[r²SCAN+U] Mg3V2Si4O14 in C2/c, #15: hole effective mass along [001] = 2.0 m_e
[r²SCAN+rVV10] ZrOSCl6 in P21/c, #14: effective mass of holes in the a direction = 3.3 m_e, m_h* (⊥ ab plane) = 10 m_e, hole eff. mass (b direction) = 31 m_e
[r²SCAN+rVV10] C22H14F2 in P-1, #2: hole effective mass at 16° from the a axis = 10 m_e, hole effective mass at 16° from the b axis = 21 m_e, hole effective mass at 13 degrees from the direction perpendicular to the ab plane = 30 m_e
[r²SCAN] ZrTiPd2Sn2 in Pm, #6: hole effective mass at 6° from the a axis = 0.98 m_e, hole mass transverse to that direction = 1.1 m_e
[r²SCAN+U+rVV10] K3Na3MnBr8 in R-3m: ab-plane hole mass = 3.4 m_e, hole effective mass along [001] = 8.5 m_e
[r²SCAN] Bi25VO40 in C2: effective mass of holes in the a direction = 9.9 m_e, hole eff. mass (b direction) = 26 m_e
[r²SCAN+rVV10] RbAgBaBr4 in P21/m: hole eff. mass (b direction) = 0.54 m_e, m_h at 20° to the (100) plane normal = 16 m_e, effective mass of holes in a direction inclined at 10° to [10−1] = 40 m_e
[r²SCAN+rVV10] LiHgOCl in Pmma, #51: effective mass of holes in the a direction = 0.59 m_e, hole eff. mass (b direction) = 1.6 m_e, hole effective mass along [001] = 20 m_e
[r²SCAN+U] Tl3Ni2PaO6 in C2/m: m_h* (⊥ ab plane) = 1.3 m_e, hole eff. mass (b direction) = 1.6 m_e, effective mass of holes in the a direction = 2.6 m_e
[r²SCAN] Bi3InO6 in R-3, #148: ab-plane hole mass = 2.8 m_e, hole effective mass along [001] = 7.2 m_e
[r²SCAN] Na4Se3S in P3m1, #156: ab-plane hole mass = 3.1 m_e, hole effective mass along [001] = 1.1 m_e
[r²SCAN+rVV10] VSbO2F6 in P-1, #2: m_h* along [10−1] = 6.2 m_e, hole effective mass at 4° from the b axis = 49 m_e